r2SCAN gives orthorhombic Zn2Au3Ca (Cmcm, orthorhombic) a R at λ = 450 nm of 63 %, a R at λ = 550 nm of 70 %, a R at λ = 633 nm of 71 % and a R at λ = 650 nm of 71 %.
r2SCAN+rVV10 shifted to the HSE06 gap predicts that KTl5Br6 (C2/m) has a static refractive index n(0) of 2.10, an ε∞ of 4.42, a RI at 589 nm of 2.21, an optical birefringence (λ → ∞) of 0.003, a birefringence value (Δn) at λ = 589 nm of 0.005 and a constringence of 14.
r2SCAN gives triclinic LiV3O12Te2 (P-1, triclinic) an O 2p orbital occupancy per atom of 4.8 and a centre of gravity of the occupied O 2p states with respect to the top of the valence band of -2.65 eV.
r2SCAN predicts that trigonal Cu3Ni2Sc4 (P-3m1, trigonal) has a scandium 3d density of states at the Fermi energy per eV per scandium atom of 0.74, a nickel 3d density of states at the Fermi energy per eV per nickel atom of 0.35 and a copper 3d density of states at the Fermi energy per eV per copper atom of 0.087.
r2SCAN+rVV10 predicts that KS2 (I-42d) has a mean net atomic charge of K from Bader analysis of 0.82 e and a mean net atomic charge of S from Bader analysis of -0.41 e.
r2SCAN predicts that hexagonal Ni3BaSi2 (P63/mmc, hexagonal) has a color coordinate L* of 74, a CIELAB a* of 2, a b* (CIELAB color) of 10 and a C* of 10.
r2SCAN+rVV10 predicts that Nd4S3Br6 (C2/c) has a mean net atomic charge of Nd from Bader analysis of 2.02 e, a mean net atomic charge of S from Bader analysis of -1.25 e and a mean net atomic charge of Br from Bader analysis of -0.72 e.
r2SCAN+U gives Li2EuSiO4 (P3121) an average europium spin moment with its induced spin polarisation included of 7 μ_B.
r2SCAN predicts that tetragonal MnAgOSe (P4/nmm, tetragonal) has a silver electric field gradient (Vzz) of -1.74 ×10²¹ V/m², an EFG asymmetry parameter η at the Ag site of 0.00, a manganese electric field gradient (Vzz) of 2.38 ×10²¹ V/m², an EFG asymmetry parameter η at the Mn site of 0.00, an absolute value of the nuclear quadrupole coupling constant of manganese of 19.0 MHz and a highest ν_NQR(Mn) of 5.70 MHz.
HSE06 gives cubic Ti3PSe3 (I4132, cubic) a computed minimum vertical gap between the valence and conduction bands of 0.36 eV, a computed band gap including spin-orbit coupling of 0.18 eV and a computed lowest direct energy gap with spin–orbit effects of 0.36 eV.
r2SCAN+U+rVV10 gives monoclinic MnSrNa2Br8 (P2/m, monoclinic) a conduction-band effective mass at 13° from [101] of 2.0 m_e, a conduction-band effective mass at 5° from [10−1] of 10 m_e and an electron effective mass along b of 35 m_e.
r2SCAN predicts that monoclinic Ag5OF5 (C2/m, monoclinic) has a log-log slope of magnetic moment versus volume of -0.20 and an inverse volume compressibility of 64.3 GPa.
r2SCAN predicts that orthorhombic Co7Ti2 (Fmmm, orthorhombic) has a ρλ product along the least favorable axis of 23.2 ×10⁻¹⁶ Ω m² and a spin polarization of the current of 37 %.
r2SCAN gives orthorhombic IrCoHf (Imma, orthorhombic) a real dielectric function ε1(633 nm) of 0.70 and an imaginary part of the dielectric function at 633 nm of 33.
r2SCAN predicts that triclinic PdSe2S2 (P-1, triclinic) has a volume per atom of 21.1 A^3/atom.
r2SCAN+rVV10 predicts that orthorhombic ordered CrSI0.5Cl0.5 (Pmm2, orthorhombic) has a minimum Cr–Cl interatomic distance of 2.39 Å, a minimum Cr–S interatomic distance of 2.40 Å and a minimum Cr–I interatomic distance of 2.68 Å.